## surface reaction Si(CH3)2(OH)_ads → Si(CH3)2_ads + OH_ads over Mo(110)
harmonic transition-state theory on rev-vdW-DF2 results
remark: this method missed its lab check on barriers
log10 k_fwd (s⁻¹) at 200 °C: 8.6
log10 k_fwd (s⁻¹) at 300 °C: 9.5
log10 k_fwd (s⁻¹) at 400 °C: 10.1
log10 kb (s⁻¹ per site, unit coverages) at 300 °C: 7.3

## the reaction Ru(cyclo[CH2CHCHCHCHCH])(cymene)* → Ru(cymene)* + cyclo[CH2CHCHCHCHCH]* on Ru(10-11), cymene: p-cymene
harmonic transition-state theory on r2SCAN+rVV10//rev-vdW-DF2 results
remark: the same calculation in rev-vdW-DF2 missed its lab check on barriers; the barrier may be too low, as DFT didn't follow the whole path; the barrier may be far too high, as the path may not begin at the reactant's lowest pose
log10 k_fwd (s⁻¹) at 200 °C: 2.1
log10 k_fwd (s⁻¹) at 300 °C: 4.1
log10 k_fwd (s⁻¹) at 400 °C: 5.5
log10 kb (s⁻¹ per site, unit coverages) at 300 °C: 0.6

## the reaction NH3* → NH2* + H* on Rh(111) precovered with 7.0 Cl per nm², 1.01 nm² cell
harmonic transition-state theory on RPBE//rev-vdW-DF2 results
log10 k_fwd (s⁻¹) at 200 °C: -7.3
log10 k_fwd (s⁻¹) at 300 °C: -3.7
log10 k_fwd (s⁻¹) at 400 °C: -1.2
log10 kb (s⁻¹ per site, unit coverages) at 300 °C: 5.6
base-10 logarithm of the reaction probability per incident gas molecule at 300 °C, if not blocked by the layer: -16.6

## CH3CH2CH2CH2(a) → CH3CH2CHCH2(a) + H(a) on the Ir(211) facet
harmonic transition-state theory on r2SCAN+rVV10//rev-vdW-DF2 results
remark: the same calculation in rev-vdW-DF2 missed its lab check on barriers
log10 k_fwd (s⁻¹) at 200 °C: 12.8
log10 k_fwd (s⁻¹) at 300 °C: 12.8
log10 k_fwd (s⁻¹) at 400 °C: 12.8
log10 kb (s⁻¹ per site, unit coverages) at 300 °C: 4.2